Computed values

aluminium oxide (space group P2_1/c)
functional: TASK
calculated smallest direct gap: 6.804 eV
observed: Al2O3 (α, R-3c): band gap = 8.8 eV (300 K)

NbS2H (space group R3m), freestanding sheet, 2-layer-thick film
functional: HSE06+D3
calculated smallest direct gap: 3.012 eV

niobium oxide arsenate (space group P4/n)
functional: DFT-PBEsol
calculated smallest direct gap: 3.315 eV

gamma-PdCl2 (space group P21/c), sheet, 1 layer
functional: mTASK
calculated smallest direct gap: 1.672 eV